First-principles data

CaGa₂Sb₂O₇ in R32, bands: hse06, direction: fastest, kelvin: 300, field: 20, length: 50, deformation: 0.5 | ensemble Monte Carlo (on r²SCAN's valleys corrected by HSE06, with an input set by hand) (remark: with an input chosen by hand, with couplings borrowed from higher states) | drift velocity of electrons in an electric field of 20 kV/cm: 0.0419 10⁷ cm/s | electron ⟨E⟩ at 20 kV/cm: 0.039 eV | mean electron velocity over the first 50 nm of travel (E = 20 kV/cm): 0.04 10⁷ cm/s | electron drift mobility in the field direction from Monte Carlo simulation: 22 cm²/(V s)
ordered GaSe₀.₅S₀.₅ in P-6m2 | ensemble Monte Carlo (on r²SCAN's valleys corrected by HSE06) | drift velocity of electrons in an electric field of 20 kV/cm: 0.126 10⁷ cm/s